First-principles data

With DD-r2SCAN, we obtain for the La-Zr pair (La<sub>Al</sub>–Zr<sub>Al</sub>) in corundum (Al<sub>2</sub>O<sub>3</sub>) (in its lowest form at each charge) (remark: the supercell may bias an open shell's anisotropy; not checked against measurements) a sensitivity of the defect formation energy to biaxial tensile strain in the (001) plane, charge state -1, electron chemical potential at the VBM of -1123 meV/%, a dE_f/dε for uniaxial stress ∥ [100] (ε > 0 in tension, q = -1, E<sub>F</sub> = E<sub>VBM</sub>, min. over orientations) of -446 meV/% and an upper limit over orientations of the formation energy vs. tensile strain slope, uniaxial stress along [100], charge -1, Fermi energy at the valence band edge of -369 meV/%. Calculations on La on Hf's site next to Nb on Hf's site in monoclinic HfO2 (space group P21/c) (in its lowest form at each charge) with DFT (r2SCAN) (remark: the supercell may bias an open shell's anisotropy; not checked against measurements) yield a sensitivity of the defect formation energy to biaxial tensile strain in the (001) plane, charge state +1, electron chemical potential at the VBM of -149 meV/% and a strain sensitivity of the charged-state formation energy at the VBM, q = +1, uniaxial tensile stress along [100], signed per unit tensile strain of 8 meV/%. With DD-r2SCAN, we obtain for F on O's site next to Ga on Sn's site in rutile SnO2 (space group P42/mnm) (in its lowest form at each charge) (remark: the supercell may bias an open shell's anisotropy; not checked against measurements) a sensitivity of the defect formation energy to biaxial tensile strain in the (001) plane, charge state +1, electron chemical potential at the VBM of 43 meV/% and a strain sensitivity of the charged-state formation energy at the VBM, q = +1, uniaxial tensile stress along [100], signed per unit tensile strain of 8 meV/%. With hybrid DFT (HSE06), we obtain for the F-N pair (F<sub>O</sub>–N<sub>O</sub>) in tetragonal ZrSiO<sub>4</sub> (space group I4<sub>1</sub>/amd) (in its lowest form at each charge) (remark: the supercell may bias an open shell's anisotropy; not checked against measurements) a sensitivity of the defect formation energy to biaxial tensile strain in the (001) plane, charge state +1, electron chemical potential at the VBM of -66 meV/%, a dE_f/dε for uniaxial stress ∥ [100] (ε > 0 in tension, q = +1, E<sub>F</sub> = E<sub>VBM</sub>, min. over orientations) of -90 meV/% and an upper limit over orientations of the formation energy vs. tensile strain slope, uniaxial stress along [100], charge +1, Fermi energy at the valence band edge of 27 meV/%. With DFT (r2SCAN), we obtain for the F-Ti pair (F<sub>O</sub>–Ti<sub>Mg</sub>) in cubic MgO (space group Fm-3m) (in its lowest form at each charge) (remark: the supercell may bias an open shell's anisotropy; not checked against measurements) a sensitivity of the defect formation energy to biaxial tensile strain in the (001) plane, charge state +1, electron chemical potential at the VBM of -80 meV/% and a strain sensitivity of the charged-state formation energy at the VBM, q = +1, uniaxial tensile stress along [110], signed per unit tensile strain of -38 meV/%. With DFT (r2SCAN), we obtain for the Mg-Ta pair (Mg<sub>Hf</sub>–Ta<sub>Hf</sub>) in HfZrO<sub>4</sub> (space group Pc) (an ordered alloy, in its lowest form at each charge) (remark: the supercell may bias an open shell's anisotropy; not checked against measurements) a sensitivity of the defect formation energy to biaxial tensile strain in the (001) plane, charge state -2, electron chemical potential at the VBM of 17 meV/% and a strain sensitivity of the charged-state formation energy at the VBM, q = -2, uniaxial tensile stress along [100], signed per unit tensile strain of 47 meV/%.